Crystal, Symmetry, Method, Remark, Formation energy [eV atom⁻¹]
HfAgPtPd, "Pmmm, orthorhombic", rSCAN, doubtful: it includes the strain energy of another functional's geometry, -0.56